Simulation summary

Ca1 Ni1 Si2 (Cmcm, no. 63) | r²SCAN | magnetic moment per atom: 0.00 μB per atom
CaNiGeN (P4/nmm) | r²SCAN | volume: 14.7 Å³/atom
La3CuGeS7 (P63) | r²SCAN | highest piezoelectric coupling k² for thickness-longitudinal vibration: 3.1 % | highest longitudinal piezoelectric charge constant: 14.0 pC/N | largest e_33 over all crystal orientations: 0.67 C m⁻² | highest e31,f of a substrate-clamped film: 0.75 C m⁻² | piezoelectric voltage coefficient g_33 along the direction of its maximum: 84.9 mV m/N | maximum energy harvesting figure of merit e31,f²/ε: 3.7 GPa
Ag1 Cs2 Rb3 Sb2 (R-3m, no. 166) | r2SCAN+rVV10 | formation energy: -0.54 eV/atom
Ti2SiP (P63/mmc) | r²SCAN | D_calc: 4.02 g/cm³ | E_hull (compound itself excluded from the hull): 158 meV per atom | cohesive energy per atom: 5.25 eV/atom | N(E_F): 0.77 per eV per atom
Pt1 Tc3 Zr4 (Im-3m, no. 229) | r²SCAN | magnetic moment per atom: 0.00 μB per atom
Lu1 Na3 O5 Ti1 (C2, no. 5) | HSE | computed direct band gap: 5.48 eV | D_calc: 5.12 g/cm³ | E_hull (compound itself excluded from the hull): 59 meV per atom
B2 Dy1 Ir3 (P6/mmm, no. 191) | linear response in r2SCAN | λ_ep: 1.00